Simulation summary

amorphous phase of InGaZnO4 (3 K/ps quench), O atom (bonded to 4 In; 2.65 Å from the defect) at an O vacancy with one H 3.6 Å away (charge -1; as H on metal; the missing O was bonded to 2 In and 1 Zn; the metals nearest to the vacant site are Zn at 1.4 Å, Ga at 1.5 Å, In at 2.4 Å, Zn at 2.9 Å and Zn at 3.5 Å)
functional: r2SCAN meta-GGA
remark: such values missed their lab check; a learned potential made the glass; metals trap two of the electrons, and in HSE06 such forms are almost never as stable as charge +1
quadrupole coupling C_Q of ¹⁷O: -2.33 MHz
field-gradient asymmetry η: 0.87

amorphous In-Ga-Zn oxide (In:Ga:Zn = 2:1:3), O atom (bonded to 2 In and 1 Zn; 3.86 Å from the defect) at interstitial H (charge +1; as a hydroxyl; nearest metals Zn at 2.2 Å, Zn at 2.4 Å, Zn at 2.4 Å, Zn at 2.5 Å and Zn at 3.2 Å)
functional: HSE06 on r2SCAN geometries
remark: such values missed their lab check; a learned potential made the glass; includes a lasting rearrangement of the glass
quadrupole coupling C_Q of ¹⁷O: -2.16 MHz

indium zinc oxide (amorphous, 5 In per 1 Zn), O atom (bonded to 1 In and 2 Zn at 1.92 to 2.08 Å), defect-free, quenched sample 7
functional: HSE06 on r2SCAN geometries
remark: such values missed their lab check; a learned potential made the glass; the sign means little, as η is near 1
quadrupole coupling C_Q of ¹⁷O: 4.43 MHz

gallium zinc oxide (amorphous, 1 Ga per 1 Zn), O atom (bonded to 1 Ga and 2 Zn; 3.32 Å from the defect) at an O vacancy (charge +2; the missing O was bonded to 1 Ga and 3 Zn; nearest metals Ga at 2.1 Å, Zn at 2.2 Å, Zn at 2.3 Å, Zn at 2.4 Å and Zn at 3.7 Å)
functional: r2SCAN meta-GGA
remark: such values missed their lab check; a learned potential made the glass
quadrupole coupling C_Q of ¹⁷O: 3.16 MHz
field-gradient asymmetry η: 0.51